Calculated properties

| Formula | Space group | Case | Functional | Remark | Result |
|---|---|---|---|---|---|
| Rb2Co2NiS4 | Fmmm, no. 69 | - | vdW-DF2 | doubtful: it includes the strain energy of another functional's geometry | formation energy -0.80 eV/atom |
| LaYAgCu | - | slab cut parallel to the (110) plane, film thickness ~8 Å | MS1 | - | E_vac − EF 3.03 eV |
| Fe2NiGa | P4/mmm, no. 123 | substitutional platinum impurity at the nickel site (Pt_{Ni}), dopant: Pt, 12.5% | PBEsol+DMFT | - | max. long-lived d moment (PM state) 1.966 Bohr magnetons; largest instantaneous d-shell magnetic moment 2.411 Bohr magnetons |
| K2VBr6 | - | slab cut parallel to the (111) plane, approximately 12 Å thick, indexed in the unit cell of the ordered structure | HSE | doubtful | electron affinity χ 5.13 eV |
| Na2NiH4 | I4/mmm | neutral Li interstitial, 35-atom cell | r²SCAN | - | greatest distance moved by any host atom 1.600 angstrom |
| Ni3Cu4 | I4/mmm, no. 139 | neutral nickel vacancy (V_{Ni}) (next to 8 Cu and 4 Ni), 35-atom supercell | r²SCAN | - | average nearest-neighbor outward relaxation at the defect site -0.021 angstrom; greatest distance moved by any host atom 0.038 angstrom |
| IrRhCuSi | F-43m, no. 216 | neutral rhodium on the silicon site (Rh_{Si}), 32-atom supercell | r²SCAN | - | average nearest-neighbor outward relaxation at the defect site 0.093 angstrom; greatest distance moved by any host atom 0.096 angstrom |
| GdF3 | Pnma | (100) surface, 9.8 Å film | GGA-PBEsol | - | mean NN distance 2.232 angstrom; slab thickness d between the centres of the outermost atoms 8.958 angstrom; min. internuclear distance 2.155 angstrom |
| Ni4AgAl5 | P4/mmm, no. 123 | (110) slab, 4.1-Å-thick slab | LDA | doubtful | D(E) averaged from about 0.2 eV below to about 0.2 eV above EF 0.562 states/eV per atom |
| Nb6Mo5Mn | Immm, no. 71 | (001) slab, 13.4-Å-thick slab | GGA-PBEsol | - | surface energy 2.88 J/m² |
| NaAgIn2Te4 | I-42m | - | HSE | - | formation energy -0.54 eV/atom |
| In3GaTe2Se2 | Pm | - | r2SCAN+D3(BJ) | - | effective mass of electrons 0.14 m₀ |